When As substituting for Se (next to 1 Cd and 3 Hg) in Cd2HgSSe2 in P3m1 (1 in 8) is calculated with DFT-PBEsol, the substitutional energy is 1.29 eV.
When a Hf dopant on an Y site in SrY<sub>2</sub>Sn<sub>9</sub> in P4/mmm, No. 123 (substitution level 1/4) is calculated with PET-OMat-S (machine-learned potential), the substitutional energy is 1.82 eV.
When a Ge dopant on a Ta site in tantalum disilicide in P3<sub>1</sub>12, No. 151 (substitution level 1/9) is calculated with DFT-HSE06 (remark: doubtful: it includes the strain energy of another functional's geometry), the substitutional energy is 5.08 eV.
When Se substituting for Te (6-fold site) in rhombohedral Bi2Te3 in R-3m (1 in 21) is calculated with r²SCAN+D3(BJ), the substitutional energy is -0.27 eV.
When a Zr dopant on a Hf site in YHfB<sub>4</sub> in P-3m1, No. 164 (substitution level 1/9) is calculated with PET-OMat-S (machine-learned potential), the substitutional energy is 0.07 eV.
When Sn substituting for Sb in Sc2AsSb in P63/mmc (1 in 8) is calculated with DFT-HSE06 (remark: doubtful: it includes the strain energy of another functional's geometry), the substitutional energy is 1.44 eV.
We ran DFT-PBEsol on an Al dopant on a Co site in Fe<sub>2</sub>CoNi<sub>9</sub> in P4/mmm, No. 123 (substitution level 1/4) and found that its substitutional energy is -1.85 eV.
When In substituting for Zn in La5Zn2Sn in I4/mcm (1 in 8) is calculated with DFT-PBEsol, the substitutional energy is -0.55 eV.